[DFT-r2SCAN] CuPt₃Zr₅ (space group P6₃/mcm): formation energy from the elements = -0.8 eV per atom
[DFT-r2SCAN] LiEu2CuSb2 (space group P-3m1): formation energy from the elements = -1.0 eV per atom
[DFT-r2SCAN] AgSnSe2 (space group R-3m): formation energy from the elements = -0.3 eV per atom [expt.: AgSnSe2 (Fm-3m): formation enthalpy = -124.9 kJ/mol (298 K)]
[r2SCAN+U] Cl₆LiMnW (space group P312): mass density = 3.75 g/cm³
[DFT-r2SCAN] CrFeMn₆Ti₄ (space group R3̄m): magnetization M = 0.8 μ_B/atom
[DFT-r2SCAN] ZrTiAs (space group P4/nmm): calculated electronic band gap = 0.0 eV
[DFT-PBE] Gd₂MoO₆ (space group P1̄): max. atomic moment = 6.78 Bohr magnetons, μ_0M_s = 0.00 T, energy gain of the FM state over the most stable alternative spin configuration = -3 meV per magnetic atom
[r2SCAN+U] MgNiF4 (space group Cmmm): formation energy from the elements = -3.1 eV per atom